{"formula": "β-ZrF4(-111)", "case": "reaction Zr(OCH3)* + F* + CH3OH(g) → Zr(OCH3)2* + HF(g) at a top Zr atom (originally bonded to 6 F), 1.80 nm² cell", "xc": "rev-vdW-DF2//r²SCAN+rVV10", "remark": "not checked against measurements", "reaction energy of ligand uptake [eV]": 0.30}
{"formula": "amorphous SiO2 of low density", "case": "reaction Si-O + H2O → Si-OH + H-O of one molecule with one Si-O bond, at one 1.63 Å bond picked as typical, with the attacked Si bonded to 4 O, and the leaving O to 2 Si at an angle of 136° to the bond", "xc": "PBE0-D3(BJ) on r²SCAN+rVV10 geometries", "remark": "the same calculation in r2SCAN+rVV10 missed its lab check on reaction energies; the glass is a bond-switching model", "energy change on reaction, starting from the free gas and the gas-free glass (negative when favoured) [eV]": 0.39}
{"formula": "N dangling bond (backed by three Ga) with added H near the interface of Al2SiO5 on GaN(0001)", "case": "d = 1.2 Å into GaN, interface 2: N-polar GaN(000-1)/Al2SiO5", "xc": "HISS", "remark": "one site in one model; shallow levels aren't counted; a lower structure may be missing", "thermodynamically stable charge state for all Fermi levels in the GaN gap [e]": 0.00}
{"formula": "(0001) face of ruthenium with 25% of its hcp hollows filled by oxygen in a 2×2 superstructure", "case": "C atom (bonded to 2 H and O, and to Ru of the surface) of intact adsorbed HCHO, surface coverage 0.99 nm⁻²", "xc": "r²SCAN ΔSCF on r²SCAN+rVV10 geometries", "remark": "not checked against measurements", "C 1s binding energy shift relative to C bonded to 2 H and O in gas-phase HCHO, with the work function of the adsorbate-free surface added [eV]": -5.45, "initial-state part of the C 1s shift (relative to C bonded to 2 H and O in gaseous HCHO, after adding the adsorbate-free surface's work function) [eV]": -0.87, "final-state (screening) part of the C 1s shift (relative to C bonded to 2 H and O in gaseous HCHO, after adding the adsorbate-free surface's work function) [eV]": -4.58}
{"formula": "low-density a-InGaZnO4 (ρ = 4.75 g/cm³)", "case": "In atom (neighbours O at 2.07, 2.10, 2.13, 2.15 and 2.17 Å; nearest metal Ga at 3.02 Å; 2.26 Å from the defect) at an O vacancy (charge +2; the missing O was bonded to 1 In, 1 Ga and 1 Zn; nearest metals Zn at 2.0 Å, In at 2.3 Å, Ga at 2.9 Å, Zn at 3.2 Å and Ga at 3.3 Å)", "xc": "r²SCAN ΔSCF", "remark": "not checked against measurements; a learned potential made the glass; without the cell's charged background, about 0.2 eV higher per unit of positive charge", "In 3d core-level shift (CLS) from the mean In binding energy in the pristine film [eV]": 0.49}
{"formula": "dissociation NiO(Me-amd)* → NiO* + Me-amd* on the Ni(111) surface", "case": "Me-amd: N,N'-dimethylacetamidinate", "xc": "rev-vdW-DF2", "r(Ni···N) of the scissile bond in the transition structure [angstrom]": 2.79, "imaginary frequency of the transition state (magnitude, rigid slab) [cm-1]": 91, "transition-state net Bader charge of the adsorbate [e]": -1.00, "change in forward activation energy on including zero-point energy [eV]": 0.00}
{"formula": "Co on the Al site at the (101)[010] symmetric tilt grain boundary of θ-CuAl2", "case": "solute coverage 4.34 atoms/nm²", "xc": "r²SCAN + Landauer transport", "remark": "this method missed its lab check on pure metals' clean boundaries; a lower structure of the clean boundary exists; what a magnetic solute adds depends strongly on the functional; the functionals differ on the solute's moment; may not be converged", "RA of the spin-up channel alone [fΩ m²]": 1.54, "spin-down specific resistance [fΩ m²]": 2.36}
{"formula": "free-standing (110) slab of polar orthorhombic (Pca21) ZrO2 with 8 cation layers", "case": "polar along c, each face carrying 3 NH in place of 3 O per 37 Å²", "xc": "HSE06 on r²SCAN+rVV10 geometries", "remark": "not checked against measurements; sensitive to the arrangement of H; the k-mesh can miss a band edge", "IE (higher-E_vac face) [eV]": 5.93, "depth of the valence band maximum below the lower of the two surface vacuum levels [eV]": 5.41, "electron affinity χ on the side with the higher vacuum level [eV]": 1.47, "χ (surface with lower E_vac) [eV]": 0.94, "calculated bandgap energy (counting any surface states) [eV]": 4.47}
{"formula": "ZnF2 (110)", "case": "ligand transfer F* + AlCl(CH3)2 → CH3* + AlFCl(CH3), which hands CH3 to a top Zn atom (originally bonded to 5 F), 1.65 nm^2 surface supercell", "xc": "rev-vdW-DF2//r²SCAN+rVV10", "remark": "not checked against measurements", "adsorption energy before reaction (negative if bound) [eV]": -1.77, "overall reaction energy, separated reactants to separated products [eV]": 0.13, "ΔE_rxn (separated reactants → adsorbed products, before desorption) [eV]": -1.79, "desorption energy of the volatile product [eV]": 1.92, "reaction energy ΔE = E(separated products) − E(separated reactants), lowest-energy surface structure found [eV]": -0.20}
{"formula": "CsCl-type RuAl(110)/7.9 Cl atoms per nm²/CsCl-type RuAl(110) junction", "case": "bottom layer named first, in-plane close-packed directions parallel", "xc": "RPBE", "remark": "the same calculation in r2SCAN missed its lab check; an idealized interface; a small or negative work is unsure", "work of separation along the weakest cleavage plane [J/m²]": 0.00}
{"formula": "OSG network (SiCOH) of composition Si30C10O55H30 with a third as many CH3 groups as silicon atoms", "case": "one CO2 molecule", "xc": "r²SCAN+rVV10", "remark": "not checked against measurements; the glass is a bond-switching model; in some cells one of the path's saddles is unconfirmed, so the barrier may be too low", "median permeation activation energy E_P (5 cells, maximum along the most favorable pathway through the glass, measured from the free gas) [eV]": 0.22, "permeation barrier including zero-point energy, from the gas phase to the top of the easiest path through the glass (median over 5 cells) [eV]": 0.25, "median diffusion barrier over 5 cells (highest point on the lowest-barrier path through the glass, relative to the lowest-energy site) [eV]": 0.65, "activation energy for diffusion with ZPE correction (peak of the most favourable route through the glass, measured from the lowest-energy site, median across 5 cells) [eV]": 0.66}
{"formula": "bare Mo(110)", "case": "reaction Mo(CO)6 → Mo(CO)6* (between the inhibitors) at a full inhibitor layer of C6H6 (bound by C6H6 → C6H5* + ½ H2; 2.6 per nm²), 1.54 nm² cell", "xc": "rev-vdW-DF2//r²SCAN+rVV10", "remark": "not checked against measurements; the inhibitors move aside, over an unknown barrier", "final-state energy with products adsorbed, relative to reactants at infinite separation [eV]": -2.27}